Simulation summary

Compound & System & Functional & Remark & Result \\
\hline
ZrO$_{2}$(-111) (monoclinic, clean surface) & C atom (bonded to 3 H and N; one of 2 alike) of intact adsorbed HNMe2, coverage 0.75 per nm² & HSE06 ΔSCF on r2SCAN+rVV10 geometries & its lab check passed, but had no case like this & C 1s binding energy (referenced to the vacuum level of the adsorbate-free surface, calibrated to one measured line) 291.26 eV \\
Ru(0001)-(1×1)-H with H in all fcc hollows & C atom (in C16H41HfN4, which has no bond to the surface; bonded to 3 H and C; one of 8 alike) of reacted Hf(NEt2)4 (turned into C16H41HfN4 (with H from the slab, with no bond to the surface)), coverage 0.63 per nm² & PBEsol ΔSCF on r2SCAN+rVV10 geometries & its lab check passed, but had no case like this; other products may be lower; the hole is probably overscreened in this small cell & C 1s BE (vs. E$_{F}$, one-point calibration to experiment) 285.16 eV \\